DFT results

We ran HISS on a Ga dangling bond back-bonded to three N atoms near the Al<sub>2</sub>SiO<sub>5</sub>/GaN(0001) interface (0.9 Å into the GaN from interface 1, the Ga face, (0001), of GaN against Al2SiO5, total charge 0, reaction: among the atoms of Ga• + H2, a step that breaks H-H and forms Ga-H) (remark: one path at one site in one model; a more direct path may be much lower; the end was held apart, and is no minimum; not checked against measurements) and found that its back-reaction barrier, E<sub>b</sub>,rev is 0.16 eV.
We ran PBEsol on interstitial Na in zinc-blende ZnSe (F-43m) (in the lowest form on its migration path) (remark: not checked against measurements) and found that its relaxation volume in charge state +1 with the Fermi level at the valence band maximum is 17.6 Å^3 and its V<sub>rel</sub> (q = +1, E<sub>F</sub> = CBM) is 27.4 Å^3.
We ran r²SCAN on Ru at the Ir(111)/TaN(0001) coincidence interface with N-terminated WC-type TaN (one solute atom per 1.02 nm², with TaN strained 2.7% and 2.7% to fit a 16:13 surface-cell match at 13.9° rotation) (remark: this method missed its lab check; an idealized interface, with no sites tried inside the TaN; the fracture surfaces are metastable) and found that its Rice-Wang embrittlement energy per solute atom, signed negative for embrittlers and positive for cohesion enhancers, solute ending up on the Ir fracture surface is 0.00 eV and its solute-induced change in work of separation, with the solute on the Ir side after fracture is 0.00 J/m².
We ran HSE06 on a S<sub>i</sub> center in rhombohedral lanthanum aluminium oxide (in the lowest-lying minimum on its diffusion path) (remark: rough, as the host's stress is far from linear; a rival form or path lies close; not checked against measurements) and found that its relaxation volume in charge state +2 with the Fermi level at the valence band maximum is 21.9 Å^3 and its V<sub>rel</sub> (q = +2, E<sub>F</sub> = CBM) is 19.0 Å^3.
When an In atom (bonded to 5 O at 2.02 to 2.35 Å) in a-InGaZnO (In:Ga:Zn = 1:2:1) (quenched sample no. 6, free of defects) is calculated with r²SCAN with semicore states (remark: such values missed their lab check, which had only other elements; a learned potential made the glass), the C_Q (e²qQ/h) of ¹¹⁵In is 193 MHz.
When a Pd<sub>B</sub> center in monoclinic Al<sub>7</sub>BN<sub>8</sub> (Cm, no. 8) (chemically ordered alloy) is calculated with DD-RSH-CAM, the distance between Pd and its nearest neighbor N in the +2 charge state is 1.96 Å, the displacement of Pd from the lattice site in charge state +2 is 0.24 Å, the distance between Pd and its nearest neighbor N in the +1 charge state is 2.00 Å, the displacement of Pd from the lattice site in charge state +1 is 0.21 Å, the distance between Pd and its nearest neighbor N in the 0 charge state is 2.10 Å and the displacement of Pd from the lattice site in charge state 0 is 0.11 Å.
When the second intermediate species formed as HF splits the aluminum–phosphorus bond of Al(OH)<sub>2</sub>(H<sub>2</sub>O)-PH<sub>2</sub> (a cluster mimicking AlP) in aqueous solution (3 further explicit waters, etchant at 1 mol/L, a path on which the metal first binds the new group; at this point: with the bond whole and a new group other than water on the metal) is calculated with B3LYP-D4/C-PCM, the aluminum–phosphorus separation along the bond to the leaving group is 2.776 Å, the new Al–F bond length is 1.732 Å and the angle subtended at the central atom by the added group and the leaving group is 83 °.
When a Zn atom (neighbours O at 1.91, 1.98 and 2.08 Å; H at 1.63 Å; nearest metal Zn at 2.73 Å; 1.63 Å from the defect) at interstitial H (charge -1; as H on metal; nearest metals Zn at 1.6 Å, Zn at 1.7 Å, Zn at 2.0 Å, Zn at 2.7 Å and Zn at 3.4 Å) in a-GaZnO (Ga:Zn = 1:2) is calculated with HSE06 on r²SCAN geometries (remark: such values missed their lab check; a learned potential made the glass; usually not the lowest form at this charge), the QCC C_Q for Zn-67 is 25.6 MHz and the quadrupolar asymmetry is 0.82.